Calculated properties

Q: What does HSE06 give for a vacant Zn site adjacent to a Cu atom occupying a Zn lattice site in wurtzite ZnO (charge -2, spin 1/2, about Cs symmetry, nucleus: Zn with 4 O at 1.94 to 1.97 Å, 3.29 Å from the atom with the most spin) (remark: the isotropic part lacks core polarization)?
A: The ⁶⁷Zn isotropic hyperfine interaction A_iso is -1.21 MHz and the axial hyperfine parameter b(⁶⁷Zn) (where A∥ = a + 2b) is 0.19 MHz.

Q: What does r²SCAN on HSE06 geometries give for a vacant In site in monoclinic InGaZnO4 (P2/m) (Ga and Zn ordered in rows, charge -2, spin 1/2, on the In site with 6 O at a mean 2.19 Å, about Cs symmetry, nucleus: Zn with 5 O at 1.96 to 2.21 Å, 2.02 Å from the atom with the most spin) (remark: the isotropic part lacks core polarization)?
A: The ⁶⁷Zn isotropic hyperfine interaction A_iso is -25.5 MHz and the axial hyperfine parameter b(⁶⁷Zn) (where A∥ = a + 2b) is 3.85 MHz.